Calculations on an O atom (in ClMoO2; bonded to Mo; one of 2 alike) of the adsorbed product of the step S-H* + MoO2Cl2 → S-MoO2Cl* + HCl on Ge(100)-(2×1) slab with one SH at the same end of every dimer in a row and one H at the opposite end (adsorption density 0.78 nm⁻²) with PBEsol ΔSCF on r²SCAN+rVV10 geometries (remark: its lab check passed, but had no case like this; the product may have lower forms; less sure, as electrons probably drifted into a level that the hole pulls down) yield a core-level O 1s binding energy (from the vacuum level of the adsorbate-free surface, calibrated to one measured line) of 535.59 eV. With r²SCAN ΔSCF on r²SCAN+rVV10 geometries, we obtain for a surface O atom (bonded to Hf, and to Ga of the adsorbate; accepting an H bond from O; level with the adsorbate-free surface's top heavy atom) beside the adsorbed product of the step O-H* + Ga(NMe2)3 → O-Ga(NMe2)2* + HNMe2 on (-111)-oriented monoclinic HfO2 after surface hydroxylation (2.3 × 10¹⁴ terminal and 2.3 × 10¹⁴ bridging OH groups/cm²) (adsorption density 0.76 nm⁻²) (remark: its lab check passed, but had no case like this; the product may have lower forms) a core-level O 1s binding energy (from the vacuum level of the adsorbate-free surface, calibrated to one measured line) of 534.70 eV, a core-level O 1s binding-energy shift (relative to the substrate's own line) of -0.50 eV, an initial-state part of the O 1s shift (relative to the substrate's own line) of -0.62 eV and a final-state (screening) part of the O 1s shift (relative to the substrate's own line) of 0.12 eV. With r²SCAN ΔSCF on r²SCAN+rVV10 geometries, we obtain for a surface O atom (bonded to H and Zr, and to Hf of the adsorbate; donating an H bond to O; 0.9 Å above the adsorbate-free surface's top heavy atom) beside reacted Hf(NEt2)4 (turned into C16H41HfN4 (with H from the slab, on O)) on hydroxylated m-ZrO2(-111) at a bridging OH coverage of 4.5 nm⁻² (adsorption density 0.56 nm⁻²) (remark: its lab check passed, but had no case like this; other products may be lower) a core-level O 1s binding energy (from the vacuum level of the adsorbate-free surface, calibrated to one measured line) of 535.60 eV, a core-level O 1s binding-energy shift (relative to the substrate's own line) of 0.94 eV, an initial-state part of the O 1s shift (relative to the substrate's own line) of 0.13 eV and a final-state (screening) part of the O 1s shift (relative to the substrate's own line) of 0.81 eV. With HSE06 ΔSCF on r²SCAN+rVV10 geometries, we obtain for a surface O atom (bonded to 3 Al, and to B of the adsorbate; level with the adsorbate-free surface's top heavy atom) beside intact adsorbed BH3 on clean α-Al2O3(0001) (adsorption density 0.73 nm⁻²) (remark: its lab check passed, but had no case like this) a core-level O 1s binding energy (from the vacuum level of the adsorbate-free surface, calibrated to one measured line) of 536.79 eV and a core-level O 1s binding-energy shift (relative to the substrate's own line) of 1.55 eV.